First-principles data

Task: estimate the transition-state theory on HSE06-D3(BJ)//r2SCAN+rVV10 result for the reaction O-H* + HfCl4 → O-HfCl3* + HCl at a full inhibitor layer of butyl(dimethylamino)dimethylsilane (bound by SiMe2(nBu)(NMe2) + H* → SiC6H15* + C2H7N; 2.5 per nm²) on amorphous HfO2 with 6.7 OH/nm² (10 Pa gas pressure, 1.19 nm² cell) (remark: not checked against measurements; from a constrained structure, not a true saddle; one patch of a glass that a learned potential made; the top may be a constrained point on the way into the layer; with estimated vibrations).
Answer: log10 k_fwd (k_fwd in s⁻¹, adsorbed reactant) at 250 °C -1.7

Task: estimate the transition-state theory on rev-vdW-DF2//r2SCAN+rVV10 result for the reaction MoH(C5H5)2* + H2 → MoH2(C5H5)* + CpH on TiN(111), with a full layer of O in the places of the next N, and H on one O in three, carrying the product of O-H* + MoCp2H2 → O-MoH(C5H5)2* + H2 (10 Pa gas pressure, 0.93 nm² cell) (remark: not checked against measurements; from a constrained structure, not a true saddle; the precursor's own reaction is doubtful; the reference surface relaxed to a lower form; with estimated vibrations).
Answer: log10 k_fwd (k_fwd in s⁻¹, adsorbed reactant) at 250 °C -0.4

Q: What does transition-state theory on rev-vdW-DF2//r2SCAN+rVV10 give for the reaction [C2H5O]* + Mo(cht)(CO)3 → [C2H5O]Mo(cht)(CO)2* + CO (Mo(cht)(CO)3 = tricarbonyl(cycloheptatriene)molybdenum) at a full inhibitor layer of ethanol (bound by EtOH → C2H5O* + ½ H2; 6.7 per nm²) on clean W(110) (10 Pa gas pressure, 1.48 nm² cell) (remark: not checked against measurements; from a constrained structure, not a true saddle; with estimated vibrations)?
A: The log10 k_fwd (k_fwd in s⁻¹, adsorbed reactant) at 250 °C is -35.5.

Task: estimate the transition-state theory on r2SCAN+rVV10 result for the reaction Ru(EtCp)2 → C14H17Ru* + H* (by C-H scission; Ru(EtCp)2 = bis(ethylcyclopentadienyl)ruthenium) at a full inhibitor layer of butylphosphonic acid (bound by BuPO3H2 → PC4H10O3* + ½ H2; 5.4 per nm²), less one molecule per cell, on clean Cu(111) (10 Pa gas pressure, 1.48 nm² cell) (remark: not checked against measurements; an unconfirmed saddle; the inhibitors move aside, over an unknown barrier; the reference layer relaxed to a lower form; with estimated vibrations).
Answer: log10 k_fwd (k_fwd in s⁻¹, adsorbed reactant) at 250 °C -10.5

Task: estimate the transition-state theory on rev-vdW-DF2//r2SCAN+rVV10 result for the reaction O-[C3H9Si]* + AlHMe2 → O-AlHMe* + [C3H9Si]Me (AlHMe2 = hydridodimethylaluminium) at a full inhibitor layer of (dimethylamino)trimethylsilane (bound by SiMe3(NMe2) + H* → SiC3H9* + C2H7N; 0.7 per nm²) on methylated amorphous SiO2 (a model of SiOCH), with 2.8 Si-CH3 and 1.4 OH per nm² (1.45 nm² cell, gas at 10 Pa) (remark: not checked against measurements; one patch of a glass that a learned potential made; the slab may have a lower form; with estimated vibrations).
Answer: log10 k_fwd (k_fwd in s⁻¹, adsorbed reactant) at 250 °C -1.4

Q: What does transition-state theory on rev-vdW-DF2//r2SCAN+rVV10 give for the reaction [C5H7O2]* + Hf(NMe2)4 → NMe2* + [C5H7O2]Hf(NMe2)3* (Hf(NMe2)4 = tetrakis(dimethylamido)hafnium) at a full inhibitor layer of acetylacetone (enol) (bound by Hacac + OH* → C5H7O2* + H2O; 3.6 per nm²) on amorphous Al2O3 with 7.2 OH per nm² (1.11 nm² cell, gas at 10 Pa) (remark: not checked against measurements; from a constrained structure, not a true saddle; one patch of a glass that a learned potential made; the slab has a lower form; the top may be a constrained point on the way into the layer; with estimated vibrations)?
A: The log10 k_fwd (k_fwd in s⁻¹, adsorbed reactant) at 250 °C is -9.5.

Q: What does transition-state theory on optB88-vdW//r2SCAN+rVV10 give for the reaction Si-H* + MoOCl4 → Si-(MoOCl4·H)* on H–Si(110) (every top-layer Si singly H-terminated) (10 Pa gas pressure, 1.25 nm² cell) (remark: r2SCAN+rVV10 missed its lab check on sticking probabilities; an electron probably moves on adsorption; the path was followed in a higher electronic state; with estimated vibrations)?
A: The log10 k_fwd (k_fwd in s⁻¹, adsorbed reactant) at 250 °C is 3.3.

Task: estimate the transition-state theory on optB88-vdW//r2SCAN+rVV10 result for the reaction Ru(EtCp)2 → Ru(EtCp)* + EtCp* (Ru(EtCp)2 = bis(ethylcyclopentadienyl)ruthenium) at a full inhibitor layer of (dimethylamino)trimethylsilane (bound by SiMe3(NMe2) → SiC5H14N* + ½ H2; 2.0 per nm²), less one molecule per cell, on clean Rh(111) (10 Pa gas pressure, 0.99 nm² cell) (remark: not checked against measurements; crowded by its periodic images; from a constrained structure, not a true saddle; its electronic state is in doubt; r2SCAN+rVV10's magnetism here may be an artefact; with estimated vibrations).
Answer: log10 k_fwd (k_fwd in s⁻¹, adsorbed reactant) at 250 °C 1.7

Q: What does transition-state theory on optB88-vdW//r2SCAN+rVV10 give for the reaction MoH2(C5H5)* + H2 → MoH3* + CpH on amorphous Si3N4 with 4.3 NH2 and 4.3 NH per nm², carrying the product of N-H* + MoCp2H2 → N-MoH2(C5H5)* + CpH (10 Pa gas pressure, 1.16 nm² cell) (remark: not checked against measurements; a lower path may exist; includes a rearrangement of the surface; its edge-sharing tetrahedra may be unusually reactive; one patch of a glass that a learned potential made; the slab has a lower form; with estimated vibrations)?
A: The log10 k_fwd (k_fwd in s⁻¹, adsorbed reactant) at 250 °C is 7.8.

Task: estimate the transition-state theory on optB88-vdW//r2SCAN+rVV10 result for the reaction [C8H17S]* + Ru(EtCp)2 → EtCp* + [C8H17S]Ru(EtCp) (Ru(EtCp)2 = bis(ethylcyclopentadienyl)ruthenium) at a full inhibitor layer of 1-octanethiol (bound by OctSH → C8H17S* + ½ H2; 5.7 per nm²), less one molecule per cell, on clean Ru(0001) (10 Pa gas pressure, 1.57 nm² cell) (remark: not checked against measurements; a higher saddle may lie on the way; an inhibitor lifts off the surface, over an unknown barrier; from a constrained structure, not a true saddle; includes a rearrangement of the surface; the reference layer relaxed to a lower form; the top may be a constrained point on the way into the layer; with estimated vibrations).
Answer: log10 k_fwd (k_fwd in s⁻¹, adsorbed reactant) at 250 °C -16.7

Task: estimate the transition-state theory on optB88-vdW//r2SCAN+rVV10 result for the reaction HfCp2Me2 → Hf(C5H5)2Me* + Me* (HfCp2Me2 = bis(cyclopentadienyl)dimethylhafnium) on clean Mo(110) (10 Pa gas pressure, 1.12 nm² cell) (remark: r2SCAN+rVV10 missed its lab check on sticking probabilities; a higher saddle may lie on the way; a lower path may exist; other bonds change too; the adsorbed molecule has a nearly broken bond).
Answer: log10 k_fwd (k_fwd in s⁻¹, adsorbed reactant) at 250 °C 12.2

Task: estimate the transition-state theory on HSE06-D3(BJ)//r2SCAN+rVV10 result for the reaction [C2H5O]* + MoCl5 → Cl* + [C2H5O]MoCl4 at a full inhibitor layer of ethanol (bound by EtOH + OH* → C2H5O* + H2O; 3.4 per nm²) on amorphous WO3 with 4.1 OH per nm² (a model of tungsten's native oxide) (1.46 nm² cell, gas at 10 Pa) (remark: not checked against measurements; a higher saddle may lie on the way; an unconfirmed saddle; one patch of a glass that a learned potential made; with estimated vibrations).
Answer: log10 k_fwd (k_fwd in s⁻¹, adsorbed reactant) at 400 °C -4.3

Q: What does transition-state theory on rev-vdW-DF2//r2SCAN+rVV10 give for the reaction O-H* + Hf(NMe2)4 → O-Hf(NMe2)3* + HNMe2 (Hf(NMe2)4 = tetrakis(dimethylamido)hafnium) at a full inhibitor layer of ethanol (bound by EtOH + OH* → C2H5O* + H2O; 5.7 per nm²), less one molecule per cell, on wurtzite CoO(0001) with 5.7 bridging OH per nm² (a model of cobalt's native oxide) (1.40 nm² cell, gas at 10 Pa) (remark: not checked against measurements; this method nearly closes the oxide's gap; with estimated vibrations)?
A: The log10 k_fwd (k_fwd in s⁻¹, adsorbed reactant) at 250 °C is -6.7.